Calculations on a near-interface H_i at the GaN(0001)/Al2SiO5 interface (a-Al2SiO5 on N-face GaN(000-1), interface 2, 3.3 Å into the a-Al2SiO5, 1 O neighbours for q = +1, 2 Al for q = -1) with r2SCAN (remark: one site in one model; includes a wider rearrangement of the stack; not converged with the cell's size; the same calculation in HSE06 missed its lab check) yield a defect transition level (+1/-1) above EV of GaN of 2.30 eV.
With r2SCAN, we obtain for missing O atom near the interface of an Al2O3 film on GaN(0001) (interface 2 between GaN (N face, (000-1)) and amorphous Al2O3, 1.1 Å into the Al2O3) (remark: one site in one model; one charge is only metastable; the defect moves or rebonds away from this site; a lower structure may be missing; the same calculation in HSE06 missed its lab check) a defect transition level (+2/+1) above EV of GaN of 4.12 eV.
Calculations on a Ga vacancy with added 2 H near the interface of SiO2 on the polar faces of GaN (3.3 Å into the GaN from interface 1, the Ga face, (0001), of GaN against SiO2) with HSE06 (remark: one site in one model; a broken-symmetry spin state; this method missed its lab check) yield a defect transition level (+1/0) above EV of GaN of 0.42 eV.
Calculations on near-interface Ga dangling bond (N3 backbonds) + SH, Si3N4 on polar GaN (0.6 Å inside GaN from interface 1, Si3N4/GaN on the (0001) Ga face) with TASK (remark: one site in one model; the glass itself may hold the carrier; a lower structure may be missing; the passivant also bonds to other atoms; a nearby site is lower; a lower state of another sort isn't counted; its depth differs with its charge; the same calculation in HSE06 missed its lab check) yield a defect transition level (+2/0) above EV of GaN of 0.39 eV.
With HSE06, we obtain for a near-interface H_i at the GaN(0001)/HfO2 interface (a-HfO2 on Ga-face GaN(0001), interface 1, 1.3 Å into the a-HfO2, 1 O neighbours for q = +1, 2 Hf for q = -1) (remark: one site in one model; one charge is only metastable; the H stays a proton, with its electrons on the stack's own atoms; this method missed its lab check) a defect transition level (+1/0) above EV of GaN of 4.17 eV, a (+1/0) charge transition level below the CBM of GaN of -0.96 eV, a (+1/0) charge transition level above the VBM of amorphous HfO2 of 5.16 eV and an energy from the +1/0 transition level up to the amorphous HfO2 CBM of 0.40 eV.
Calculations on Ga vacancy near the pseudomorphic Al0.25Ga0.75N/GaN(0001) interface (1.6 Å into Al0.25Ga0.75N off interface 1, where GaN presents its Ga face (0001) to Al0.25Ga0.75N, 4×N coordination) with HISS (remark: one site in one model; the defect moves or rebonds away from this site; the same calculation in HSE06 missed its lab check) yield a defect transition level (+4/+3) above EV of GaN of 0.43 eV and a defect transition level (+3/0) above EV of GaN of 1.11 eV.